We ran r2SCAN on r2SCAN+rVV10 geometries on a Si atom (bonded to 2 H and 2 N, and to 2 Ru of the surface) of intact adsorbed SiH2(NHtBu)2 on H_fcc/Ru(0001) at θ_H = 1 (0.63 nm⁻² coverage) (remark: at best metastable, as a reacted form is lower) and found that its ground-state Bader charge of Si is 2.51 e, its q_Bader(Si) with the core hole (hole charge included) is 1.77 e and its core-hole-induced increase in the adsorbate's Bader electron count (overestimates CT) is 0.97.
We ran r2SCAN on r2SCAN+rVV10 geometries on a Si atom (bonded to 2 H and 2 N, and to N of the surface) of intact adsorbed SiH2(NHtBu)2 on clean, distorted cubic TaN(100) surface (0.65 nm⁻² coverage) (remark: the thin slab distorts; the surface is metastable, as it has a lower form) and found that its ground-state Bader charge of Si is 2.92 e, its q_Bader(Si) with the core hole (hole charge included) is 2.31 e and its core-hole-induced increase in the adsorbate's Bader electron count (overestimates CT) is 0.81.
When a pair made of a P dopant on a C site and a vanadium dopant on a Si site in 4H-SiC (4H, q = +2, sites: C (4 Si at 1.89 Å) and Si (4 C at 1.88–1.89 Å)) is calculated with r2SCAN, the atoms-in-molecules (AIM) charge of one silicon atom 5.5 Å from the defect's center is 2.71 e.
We ran r2SCAN on r2SCAN+rVV10 geometries on a Si atom (in CH3Cl2Si; bonded to C and 2 Cl, and to O of the surface) of reacted SiMeCl3 (split into CH3Cl2Si (on Hf and O) and Cl (on Hf)) on HfO2(-111) (monoclinic, clean surface) (0.76 nm⁻² coverage) (remark: other products may be lower) and found that its ground-state Bader charge of Si is 2.92 e, its q_Bader(Si) with the core hole (hole charge included) is 2.41 e and its core-hole-induced increase in the adsorbate's Bader electron count (overestimates CT) is 0.31.
When Ge on Si's site next to interstitial Cu in α-quartz SiO2 in P3221 (charge +1) is calculated with r2SCAN, the mean Bader charge on 2 Si atoms at 4.0 Å from the defect centre is 3.25 e.
We ran r2SCAN on r2SCAN+rVV10 geometries on a surface Si atom (bonded to 3 Si, and to Mn of the adsorbate; 0.1 Å above the adsorbate-free surface's top heavy atom) beside the adsorbed product of the step Si-H* + MnCp2 → Si-Mn(C5H5)* + CpH on Si(100)-(2×1) with the dangling bond of every dimer atom saturated by one H (0.85 nm⁻² coverage) (remark: the product may have lower forms) and found that its ground-state Bader charge of Si is -0.09 e and its q_Bader(Si) with the core hole (hole charge included) is -1.36 e.
When a Si atom (in CH3Cl2Si; bonded to C and 2 Cl, and to Si of the surface) of reacted SiMeCl3 (split into CH3Cl2Si (on Si and Ti) and Cl (on Ti)) on bare C54-phase TiSi2(001) (0.64 nm⁻² coverage) is calculated with r2SCAN on r2SCAN+rVV10 geometries (remark: the thin slab distorts; the surface is metastable, as it has a lower form; other products may be lower), the ground-state Bader charge of Si is 1.58 e, the q_Bader(Si) with the core hole (hole charge included) is 0.92 e and the core-hole-induced increase in the adsorbate's Bader electron count (overestimates CT) is 0.85.
When Si on Ni's site in Ni2Al3 in P-3m1 is calculated with r2SCAN, the QTAIM atomic charge q(Si) is -1.94 e, the Si site moment, m(Si) is 0 μ_B, the relaxation volume is 5.8 Å³, the closest Si-Al contact is 2.50 Å and the closest Si-Ni contact is 2.56 Å.
When a surface Si atom (bonded to 4 Ni and Si, and to Zr of the adsorbate; 0.2 Å above the adsorbate-free surface's top heavy atom) beside intact adsorbed ZrCp(NMe2)3 on bare NiSi(010), in the setting Pnma, whose b is the shortest axis (coverage 0.44 per nm²) is calculated with r2SCAN on r2SCAN+rVV10 geometries (remark: the thin slab distorts; the surface is metastable, as it has a lower form; partly dissociated, with a bond stretched by over 18%), the ground-state Bader charge of Si is -0.02 e and the q_Bader(Si) with the core hole (hole charge included) is -0.66 e.